Simulation summary

reaction Co(tmeda)Cl2* → Co(CH3N(CH3)CH2CHN(CH3)CH3)Cl2* + H* on Si-terminated CoSi2(111) precovered with 6.1 Co per nm², 1.49 nm² cell, tmeda: tetramethylethylenediamine / rev-vdW-DF2 (remark: the barrier may be too high, as the path starts above the reactants' lowest state) / C-H distance in the transition state (breaking bond): 1.56 Å / magnitude of the transition state's imaginary frequency (rigid slab): 656 cm-1 / net Bader charge on the adsorbate in the transition state: -0.45 e / zero-point correction to the forward barrier: -0.12 eV
the reaction Cu(hfac)(cod)* → Cu(cyclo[CCH2CH2CHCHCH2CH2CH])(hfac)* + H* on Al-terminated θ-CuAl2(001) precovered with 3.8 C2H5 per nm², 1.83 nm² cell, cod: 1,5-cyclooctadiene, hfac: hexafluoroacetylacetonate / rev-vdW-DF2 (remark: the barrier may be too high, as the path starts above the reactants' lowest state; the surface itself rearranges; the layer rearranges into a higher form than its reference, and a lower one may exist) / C-H distance in the transition state (breaking bond): 1.45 Å / magnitude of the transition state's imaginary frequency (rigid slab): 1098 cm-1 / net Bader charge on the adsorbate in the transition state: -2.64 e / zero-point correction to the forward barrier: -0.21 eV
ALD surface step Ir(CH2CHCH2)3* + O* → Ir(CH2CHCH2)2(CH2CHCH)* + OH* on Ir(111) with 7.4 nm⁻² of preadsorbed O, surface cell area 1.61 nm² / rev-vdW-DF2 (remark: the barrier may be far too high, as the path may not begin at the reactant's lowest pose) / C-H distance in the transition state (breaking bond): 1.29 Å / H-O distance in the transition state (forming bond): 1.39 Å / magnitude of the transition state's imaginary frequency (rigid slab): 1141 cm-1 / net Bader charge on the adsorbate in the transition state: -0.24 e / zero-point correction to the forward barrier: -0.19 eV
reaction Ru(cymene)(tmm)* + O* → Ru(CH2C(CH)CH2)(cymene)* + OH* on Ru(0001) precovered with 7.5 O per nm², 1.59 nm² cell, cymene: p-cymene, tmm: trimethylenemethane / rev-vdW-DF2 / C-H distance in the transition state (breaking bond): 1.41 Å / H-O distance in the transition state (forming bond): 1.27 Å / magnitude of the transition state's imaginary frequency (rigid slab): 1366 cm-1 / net Bader charge on the adsorbate in the transition state: -0.26 e / zero-point correction to the forward barrier: -0.13 eV
elementary step cyclo[CH2CH2CH2CH2CH]* → cyclo[CH2CH2CH2CHCH]* + H* on the Pt(111) surface / rev-vdW-DF2 / C-H distance in the transition state (breaking bond): 1.50 Å / magnitude of the transition state's imaginary frequency (rigid slab): 725 cm-1 / net Bader charge on the adsorbate in the transition state: 0.25 e / zero-point correction to the forward barrier: -0.12 eV
cyclo[C(CHCH2)CCCHCH]* ⟶ cyclo[C(CHCH)CCCHCH]* + H* on NiAl(100) with Al termination / rev-vdW-DF2 / C-H distance in the transition state (breaking bond): 1.58 Å / magnitude of the transition state's imaginary frequency (rigid slab): 896 cm-1 / net Bader charge on the adsorbate in the transition state: -3.36 e / zero-point correction to the forward barrier: -0.14 eV